Within r2SCAN+rVV10, C18H14O (space group P21) is found to have a formation energy of 0.07 eV per atom.